BaZnGa (space group C2/m) by r2SCAN → Ba 5p electron count per atom (filled states) 6.0, occupied Ba 5p band centre relative to E_F -14.01 eV, Zn 3d electron count per atom (filled states) 10, occupied Zn 3d band centre relative to E_F -7.23 eV, Ga 4s electron count per atom (filled states) 1.6, occupied Ga 4s band centre relative to E_F -6.00 eV
WPd₂Cu (space group R3m, rhombohedral) by r2SCAN → hyperbolic bandwidth 0.00 eV, average imaginary part of the interband relative permittivity (800–2500 nm) 47
UFe₂Si₂ (space group I4/mmm, tetragonal) by r2SCAN → volume-specific absorption cross-section σ_abs/V of a small sphere in H₂O (400–700 nm) 17 μm²/μm³, volume-specific absorption cross-section σ_abs/V of a small sphere in H₂O (700–1350 nm) 5.9 μm²/μm³
Au₃TiTe₄ (space group P4̄3m, cubic) by r2SCAN+rVV10 → G-modulus 12.6 GPa, Young's modulus 32.6 GPa, Poisson's ratio ν 0.30, ρ 8.26 g/cm^3, hydrostatic bulk modulus 27.0 GPa, universal anisotropy index A^U 0.00